DFT-r2SCAN predicts that the (221) surface plane of Th3InN (Pm-3m) has a surface energy of 1.27 J/m2.
DFT-r2SCAN gives the (110) surface plane of Mg6MnO8 (Cmcm) a surface energy of 1.56 J/m2.
r2SCAN+rVV10 gives the (0001) surface plane of RbNbTe2 (P6_3/mmc) (remark: may be polar) a surface energy of 0.88 J/m2.
DFT-r2SCAN predicts that the (102) surface plane of CuBS2 (I-42d) has a surface energy of 0.46 J/m2.
DFT-r2SCAN predicts that the (010) surface plane of Sr3IrO6 (P2_1/c) has a surface energy of 1.17 J/m2.
r2SCAN+rVV10 predicts that the (110) surface plane of As4S6 (Fd-3m) has a surface energy of 0.08 J/m2.
DFT-r2SCAN predicts that the (103) surface plane of Li3Ta8Os3Ir5Sn5Ge3 (Pmm2) (remark: may be polar) has a surface energy of 2.13 J/m2.
DFT-r2SCAN predicts that the (011) surface of La7Ti8Sb8AsO48 (P1) has a surface energy of 0.92 J/m2.
DFT-PBEsol gives the (001) surface plane of RhPt2Hg2Ga2 (I4/mmm) a surface energy of 0.57 J/m2.
DFT-r2SCAN predicts that the (0001) surface plane of Ba3Rh2O9 (P6_3/mmc) has a surface energy of 0.33 J/m2.
DFT-r2SCAN gives the (001) surface plane of La5Th3Ge6 (Amm2) a surface energy of 0.86 J/m2.
DFT-r2SCAN gives the (11-20) surface plane of Mg2Pd4InSn (R-3m) a surface energy of 1.05 J/m2.